{"compound": "CaYPdGa", "space_group": "Amm2", "method": "r2SCAN", "unscreened plasma energy of free electrons [eV]": 3.57, "least unscreened plasma energy over polarisations [eV]": 3.16, "lowest plasmon [eV]": 11.82, "plasmonic quality −ε1/ε2 at 633 nm": 0.57, "sunlight absorbed by an opaque piece [%]": 38, "daylight through a 10 nm film [%]": 34}
{"compound": "Rh₂ScSi₂", "space_group": "I4/mmm", "method": "r2SCAN", "unscreened plasma energy of free electrons [eV]": 4.41, "least unscreened plasma energy over polarisations [eV]": 3.79, "lowest plasmon [eV]": 18.37, "plasmonic quality −ε1/ε2 at 633 nm": 0.09, "sunlight absorbed by an opaque piece [%]": 42, "daylight through a 10 nm film [%]": 27}
{"compound": "Sc2GaSi", "space_group": "Amm2", "method": "r2SCAN", "unscreened plasma energy of free electrons [eV]": 3.61, "least unscreened plasma energy over polarisations [eV]": 2.17, "lowest plasmon [eV]": 15.11, "sunlight absorbed by an opaque piece [%]": 51, "daylight through a 10 nm film [%]": 28, "width of hyperbolic range [eV]": 0.00}
{"compound": "BiPd₂", "space_group": "Cmc2₁", "method": "r2SCAN", "unscreened plasma energy of free electrons [eV]": 3.04, "plasmonic quality −ε1/ε2 at 633 nm": 0.34, "sunlight absorbed by an opaque piece [%]": 37, "daylight through a 10 nm film [%]": 26, "width of hyperbolic range [eV]": 0.00, "mean interband ε2 from 800 to 2500 nm": 55}
{"compound": "BaTaS3", "space_group": "Pnma", "method": "r2SCAN", "unscreened plasma energy of free electrons [eV]": 4.20, "lowest plasmon [eV]": 1.46, "width of clear window above plasmon [eV]": 0.54, "sunlight absorbed by an opaque piece [%]": 60, "daylight through a 10 nm film [%]": 75, "width of hyperbolic range [eV]": 0.00}
{"compound": "Ag8Zn2Sn", "space_group": "P2/m", "method": "r2SCAN", "unscreened plasma energy of free electrons [eV]": 6.28, "least unscreened plasma energy over polarisations [eV]": 5.27, "plasmonic quality −ε1/ε2 at 633 nm": 1.1, "sunlight absorbed by an opaque piece [%]": 24, "daylight through a 10 nm film [%]": 29, "width of hyperbolic range [eV]": 0.00}
{"compound": "TbCo6Ge6", "space_group": "P6/mmm", "method": "r2SCAN", "unscreened plasma energy of free electrons [eV]": 2.13, "lowest plasmon [eV]": 19.00, "sunlight absorbed by an opaque piece [%]": 46, "daylight through a 10 nm film [%]": 25, "mean interband ε2 from 800 to 2500 nm": 43}
{"compound": "Pd₂₀Sr₃Si₆", "space_group": "Fm3̄m", "method": "r2SCAN", "unscreened plasma energy of free electrons [eV]": 3.11, "lowest plasmon [eV]": 23.13, "plasmonic quality −ε1/ε2 at 633 nm": 0.39, "sunlight absorbed by an opaque piece [%]": 44, "daylight through a 10 nm film [%]": 34, "mean interband ε2 from 800 to 2500 nm": 30}
{"compound": "Cu₂RuSc₃", "space_group": "P4/mmm", "method": "r2SCAN", "unscreened plasma energy of free electrons [eV]": 5.32, "least unscreened plasma energy over polarisations [eV]": 5.11, "lowest plasmon [eV]": 12.83, "sunlight absorbed by an opaque piece [%]": 43, "daylight through a 10 nm film [%]": 32, "width of hyperbolic range [eV]": 0.00}
{"compound": "AgSr₂Ge₂Si", "space_group": "Fmmm", "method": "r2SCAN", "unscreened plasma energy of free electrons [eV]": 1.62, "least unscreened plasma energy over polarisations [eV]": 1.25, "lowest plasmon [eV]": 12.49, "sunlight absorbed by an opaque piece [%]": 58, "daylight through a 10 nm film [%]": 25, "width of hyperbolic range [eV]": 0.00}
{"compound": "RhCe", "space_group": "Cmcm", "method": "r2SCAN", "unscreened plasma energy of free electrons [eV]": 3.69, "least unscreened plasma energy over polarisations [eV]": 3.33, "lowest plasmon [eV]": 11.67, "sunlight absorbed by an opaque piece [%]": 43, "daylight through a 10 nm film [%]": 17, "width of hyperbolic range [eV]": 0.00}
{"compound": "La2HfPt4Si3", "space_group": "P-4m2", "method": "r2SCAN", "unscreened plasma energy of free electrons [eV]": 3.19, "least unscreened plasma energy over polarisations [eV]": 1.96, "lowest plasmon [eV]": 15.19, "sunlight absorbed by an opaque piece [%]": 49, "daylight through a 10 nm film [%]": 36, "width of hyperbolic range [eV]": 0.00}
{"compound": "YZrZn10", "space_group": "Pmmm", "method": "r2SCAN", "unscreened plasma energy of free electrons [eV]": 3.82, "least unscreened plasma energy over polarisations [eV]": 3.57, "lowest plasmon [eV]": 12.71, "sunlight absorbed by an opaque piece [%]": 44, "daylight through a 10 nm film [%]": 20, "width of hyperbolic range [eV]": 0.00}
{"compound": "Ga₄AgSc", "space_group": "Immm", "method": "r2SCAN", "unscreened plasma energy of free electrons [eV]": 5.75, "least unscreened plasma energy over polarisations [eV]": 4.78, "lowest plasmon [eV]": 13.79, "plasmonic quality −ε1/ε2 at 633 nm": 0.28, "sunlight absorbed by an opaque piece [%]": 32, "daylight through a 10 nm film [%]": 15}
{"compound": "ZnRhRuNb", "space_group": "F4̄3m", "method": "r2SCAN", "unscreened plasma energy of free electrons [eV]": 1.83, "lowest plasmon [eV]": 15.49, "sunlight absorbed by an opaque piece [%]": 44, "daylight through a 10 nm film [%]": 15, "mean interband ε2 from 800 to 2500 nm": 32}
{"compound": "GdAs", "space_group": "Fm-3m", "method": "r2SCAN+rVV10", "unscreened plasma energy of free electrons [eV]": 1.61, "lowest plasmon [eV]": 11.31, "sunlight absorbed by an opaque piece [%]": 62, "daylight through a 10 nm film [%]": 40, "mean interband ε2 from 800 to 2500 nm": 8.8}